Co₂FeNi (Cmme) by r2SCAN + spin-orbit coupling → MAE/V 0.54 MJ/m³, magnetocrystalline anisotropy (MCA) 0.037 meV per magnetic atom, μ₀H_K 0.71 T, magnetic hardness parameter κ 0.43, BH_max limit 675 kJ/m³
Na₂O₆OsTl₂ (C2/m) by r2SCAN shifted to the HSE06 gap → direct-transition absorption coefficient α(589 nm) 30 per μm
FeBP amorphous alloy (atomic ratio Fe:B:P = 69:7:24) by r²SCAN (remark: a learned potential made the glass) → E 130.092 GPa
Ca6ON2F3 (C2/m) by r²SCAN → effective mass of electrons 1.10 mₑ
B₂CCeIr₂ (I4/mmm) by r²SCAN → principal EFG component Vzz at the Ir site 47.5 ×10²¹ V/m², asymmetry parameter η of the Ir EFG tensor 0.01, absolute value of the nuclear quadrupole coupling constant of iridium 938 MHz, highest Ir NQR frequency 469 MHz, principal EFG component Vzz at the B site -1.16 ×10²¹ V/m²
AlO₄Ta (C2/m), W incorporated on the Ta sublattice by r2SCAN with HSE06 band edges → no-phonon line energy for hole trapping by the defect in charge state 0 4.09 eV
Li₄O₅U (I4/m), O interstitial by r2SCAN with HSE06 band edges → (2+/1+) defect level above the top of the valence band 0.07 eV
ordered Ba₀.₂₅Sr₀.₇₅F₂ (Pm3̄m), vanadium incorporated on the Sr sublattice by r2SCAN with HSE06 band edges → (3+/2+) defect level above the top of the valence band 1.51 eV, (3+/2+) defect level below the bottom of the conduction band 7.12 eV, (2+/1+) defect level above the top of the valence band 2.91 eV, (2+/1+) defect level below the bottom of the conduction band 5.72 eV, (1+/0) defect level above the top of the valence band 5.51 eV, donor ionization energy (1+/0) 3.11 eV
Co₂IrPd (R3̄m) by r2SCAN + spin-orbit coupling → orbital moment per Ir atom (M ∥ c) 0.041 μ_B, mL(Ir) with spins along the a direction 0.098 μ_B, mL(Pd) with spins along the a direction 0.026 μ_B
Sr2As (I4/mmm) by r2SCAN+rVV10 → calculated minimum direct band gap 0.75 eV
Li2Ti6O13 (C2/m), Al on Ti's site, site 4i at 0.23 0 0.77, in the growth that favours it most by r2SCAN with HSE06 band edges (remark: further charges may be stable) → defect formation energy at the valence band maximum (q = 0) 1.91 eV, defect formation energy at the valence band maximum (q = -1) 3.08 eV
Ba2As (Fm-3m) by r2SCAN+rVV10 → bare plasma frequency ωpl 1.04 eV, vF,rms 2.24 ×10⁵ m/s, product of electrical resistivity ρ and carrier mean free path λ 115 ×10⁻¹⁶ Ω m²
Rh₂Ti₃V (P4/mmm) by r2SCAN + spin-orbit coupling → m_orb(V) for M ∥ [110] -0.014 μ_B
Ba₂Bi₂O₅ (P2₁/c), Pb incorporated on the Bi sublattice, in the growth that favours it most by r2SCAN with HSE06 band edges → defect formation energy at the valence band maximum (q = +1) -0.34 eV
YPdPtAl (P-3m1) by r²SCAN → principal EFG component Vzz at the Pt site -3.53 ×10²¹ V/m², asymmetry parameter η of the Pt EFG tensor 0.00
Na₄O₄Ti (P1̄), hole carriers by r2SCAN + spin-orbit coupling (remark: The holes are so heavy that they may hop rather than move in bands, which the calculation assumes) → peak relaxation-time-normalized power factor at 900 K 7.7 ×10¹⁰ W/(m K² s)